{"compound": "Ca2MnWO6", "space_group": "P21/c", "system": "(001) surface, ending in half a plane of Ca over O, O, O, MnW, O, O, O, 2 Ca and O, from the bulk band edges", "method": "r2SCAN+U", "E_vac − E_CBM [eV]": 1.0}
{"compound": "Ba4Ti3O10", "space_group": "I4/mmm", "system": "(100) surface, ending in Ba4Ti3O10 over Ba4Ti3O10, from the bulk band edges", "method": "r²SCAN", "E_vac − E_CBM [eV]": 2.5}
{"compound": "La2Se2S (010)", "space_group": "Cmc2_1, orthorhombic", "system": "outermost layer Se, subsurface La, from the bulk band edges", "method": "HSE", "E_vac − E_CBM [eV]": 4.6}
{"compound": "high-temperature Ru2Ge3 (102)", "system": "outermost layer Ge, subsurface Ge and 2 Ru, from the bulk band edges", "method": "r²SCAN", "E_vac − E_CBM [eV]": 3.8}
{"compound": "metavariscite (AlPO4·2H2O)", "system": "(001) facet, outermost layer half a layer of H, subsurface O, H, O, O, PH, AlO, O, H, O and OH, from the bulk band edges", "method": "HSE", "E_vac − E_CBM [eV]": 1.4}
{"compound": "BaC2O4 (-112)", "space_group": "P-1, triclinic", "system": "outermost layer 2 O (out of BaO2), subsurface Ba (out of BaO2) and O, from the bulk band edges", "method": "r²SCAN", "E_vac − E_CBM [eV]": 3.3}
{"compound": "Ga2BaO4 (010)", "space_group": "Cmc2_1, orthorhombic", "system": "outermost layer Ba, subsurface BaO2, from the bulk band edges", "method": "r²SCAN", "E_vac − E_CBM [eV]": 0.9}
{"compound": "Ru2Y5O12 (11-2)", "space_group": "C2/m, monoclinic", "system": "outermost layer O, subsurface RuO4, from the bulk band edges", "method": "r²SCAN", "E_vac − E_CBM [eV]": 4.4}